Simulation summary

PbScIO6 (P312) / MS-B86bl / spectral reflectance at 589 nm: 15.69 % / refractive index at 589 nm: 2.312 / extinction coefficient k at 589 nm: 0.017 / refractive index at 193 nm: 2.385 / extinction coefficient k at 193 nm: 1.077
Ni2Rh4Ti2B (I4/mmm), +2% uniaxial strain along [110], other dimensions held / r2SCAN / mean nearest-neighbor separation: 2.145 Å / shortest Ti nearest-neighbour distance: 2.692 Å / d_max from Ti to its first coordination shell: 2.803 Å